Simulation summary

DD-r2SCAN gives the (In_Si + Au_Si) complex in c-silicon (energetically preferred configuration in each charge state) (remark: the spin is unsure) a minimum principal component of the elastic dipole tensor for q = 0 (positive = expansive) of 1.6 eV, an intermediate eigenvalue of the elastic dipole tensor in charge state 0 (positive for lattice expansion) of 12.4 eV and a largest principal value of the elastic dipole tensor in charge state 0 (positive for lattice expansion) of 12.4 eV.